[PBE+D3(BJ)] Bi2Sb2S3Te3, P substituting for S (next to 3 Sb) in a sheet, 1/6 substitution: calculated width of the largest electronic gap close to EF = 0.632 eV, calculated electronic gap between occupied and empty levels = 0.000 eV
[LDA] Ga2In2Se3Te (Pm, #6), freestanding sheet, number of layers: 2: calculated VBM–CBM gap = 0.82 eV
[r2SCAN+D3(BJ)] GeSiC2 (P-4m2, #115): calculated width of the largest electronic gap close to EF = 1.798 eV, calculated electronic gap between occupied and empty levels = 1.798 eV
[PET-OMAD-S+D3(BJ) (machine-learned potential)] Hf3SeS5 (P31m, #157): incompressibility = 47 GPa
[GGA-PBE] C49 hafnium digermanide(010), d_slab = 14.7 Å: density of states N(E) averaged over approximately EF ± 0.2 eV = 0.336 states/eV per atom
[vdW-DF] silver (Ag), (001) surface plane, d_slab = 12.2 Å: γ_surf = 0.82 J/m2; vs lab value: Ag (Fm-3m): mean surface energy = 1.14 J/m²
[PBEsol+U] tetragonal lead titanate, N substituting for O (1-fold site), 8.33% N doping (remark: doubtful): net μ_spin per cell = 0.126 μ_B, highest spin moment of any atom = 0.048 μ_B
[GGA-PBE] B1 titanium carbide(001), d_slab = 8.6 Å: γ_surf = 1.66 J/m2; vs lab value: TiC (Fm-3m): mean surface energy = 1.19 J/m² (polycrystal)
[GGA-PBEsol] NbTaLi2O6 (R3, #146), Zr substituting for Ta, 1/4 substitution (remark: doubtful): net μ_spin per cell = 0.999 μ_B, highest spin moment of any atom = 0.082 μ_B
[GGA-PBEsol] Mn3Sn (P63/mmc), (0001) surface, 8.5 Å film: magnetization M = 1.61 μ_B/atom
[r²SCAN] Au2Na5KO2 (I4/mmm, #139) (remark: doubtful: it includes the strain energy of another functional's geometry): E_mix (ref. K3AuO and Na3AuO, both Pm-3m) = 19.14 meV/atom
[r²SCAN] vanadium aluminum carbide MAX phase, neutral vacant vanadium site, supercell of 32 atoms: density of states N(E) averaged over approximately EF ± 0.4 eV = 0.529 states/eV per atom
[GGA-PBEsol] Mg4ZnCdO6 (Pm): incompressibility = 157 GPa
[GLLB-SC] Zn2SO (P-4m2): calculated VBM–CBM gap = 1.61 eV; vs lab value: ZnO0.5S0.5 (alloy): band gap = 2.6 eV (films by pulsed laser deposition and ALD)
[r²SCAN] AlGaAs2(11-20) (P3m1, #156), d_slab = 12.0 Å: γ_surf = 0.71 J/m2
[HSE06@PBE] SnSiO4, (100) thin film, ~9 Å thick, indexed on the ordered crystal's axes, outermost O replaced by Se: calculated VBM–CBM gap = 0.90 eV